Formula  System  Functional  Remark  Result
gas-phase reaction In(vinyl)3 → InH(vinyl)2 + C2H2  -  CCSD(T)//PBE0-D3(BJ)  not checked against measurements  enthalpy of activation at 298 K (one step) 224.3 kJ/mol
gas-phase reaction Al(CH3)BrCl → AlCl + CH3Br  -  PBE0-D3(BJ)  the same calculation in ωB97M-V missed its lab check on main-group barriers  activation enthalpy at 298 K (one step) 402.0 kJ/mol; ΔS‡(298 K, 1 bar), single step 3 J/(mol K)
gas-phase reaction ZnMe(NMe2) → ZnHMe + MeN=CH2  -  r²SCAN-D4//PBE0-D3(BJ)  not checked against measurements  enthalpy of activation at 298 K (one step) 160.7 kJ/mol
gas-phase reaction GeCl4 + H2S → GeCl3(SH) + HCl  -  PBE0-D3(BJ)  not checked against measurements; the barrier from the reactants' complex may be much higher  one-step barrier height in enthalpy at 298 K with respect to the free reactants 108.7 kJ/mol; entropy of activation at 298 K and 1 bar (elementary step, from separated reactants) -136 J/(mol K)
gas-phase reaction SnCl3(NiPr2) → SnCl3(NHiPr) + propene  -  CCSD(T)//PBE0-D3(BJ)  not checked against measurements  enthalpy of activation at 298 K (one step) 269.6 kJ/mol
gas-phase reaction Ru(EtCp)2 + C6H5OH → Ru(OC6H5)(EtCp) + EtCpH  second reactant: a molecular model of a phenolic hydroxyl; surface modeled: an oxidised carbon mask, or a resist; EtCpH: 1-ethylcyclopentadiene  PW6B95-D3(BJ)//ωB97X-D3(BJ)  not checked against measurements; the saddle lies below the separated products  activation enthalpy at 298 K relative to the separated reactants on the singlet surface 185.4 kJ/mol
gas-phase silylation reaction CuI + SiH$_4$ → Cu(SiH$_3$) + HI  -  r²SCAN-D4//ωB97X-D3(BJ)  not checked against measurements; the saddle lies below the separated products  activation enthalpy at 298 K relative to the separated reactants on the singlet surface 22.3 kJ/mol
gas-phase reaction Al(dmap)I2 → Al(CH3)I2 + CH3N(CH3)CH2CHO  dmap: 1-dimethylamino-2-propoxide  CCSD(T)//PBE0-D3(BJ)  the same calculation in ωB97M-V missed its lab check on main-group barriers; the saddle lies below the separated products  activation enthalpy at 298 K (one step) 291.4 kJ/mol